Simulation summary

Calculations on tetragonal Li2LaInO4 (space group I-42m, no. 121) with PBEsol+D3(BJ) yield a mean clamped-ion dielectric constant of 4.361, a mean long-wavelength refractive index of 2.088 and an optical anisotropy Δn (n_e − n_o) of 0.019. Calculations on trigonal SnGeHfO6 (space group P312, no. 149) with MACE-MPA-0+D3(BJ) (machine-learned potential) yield a G_H of 100.8 GPa, a VRH-averaged elastic modulus E of 256.0 GPa, a single-crystal elastic constant C11 of 339.5 GPa, a single-crystal elastic constant C12 of 132.6 GPa, a single-crystal elastic constant C13 of 127.7 GPa and a single-crystal elastic constant C33 of 239.4 GPa. With PET-MAD-S 1.6 (machine-learned potential), we obtain for orthorhombic MgZn3SeS2Te (space group Amm2, no. 38) a formation energy per atom of -1.0 eV atom⁻¹. With HSE06, we obtain for Cs2Zn2SnTe4 (space group C2/m) a polycrystalline shear wave velocity of 1.564 km s⁻¹ and a Debye characteristic temperature from elastic data of 155.6 K. Calculations on hexagonal MoRhNi (space group P63/mmc, no. 194) (cell parameters taken from TaRhNi) with WC yield a mean density of states in a window of roughly ±0.2 eV centred on E_F of 1.540 states/eV per atom, a spin polarization around the Fermi energy of 17.25 % and a largest on-site spin moment of 0.346 Bohr magnetons. With G0W0+BSE, we obtain for Cs2AgBr (space group P4/mmm) (on the lattice of Cs2AgI) a binding energy of the lowest Q = 0 exciton of 0.592 eV and a spectral position of the lowest-energy bright exciton of 2.405 eV. Calculations on rhombohedral Cs4ZnSb2 (space group R-3m, no. 166) with PBEsol yield a computed band gap of 0.9 eV. Experimentally, InSe (hexagonal layered) has a smallest direct gap of 1.4 eV. With GW (G0W0 from r2SCAN), we obtain for rhombohedral InSe (space group R-3m, no. 166) a computed direct band gap of 1.371 eV.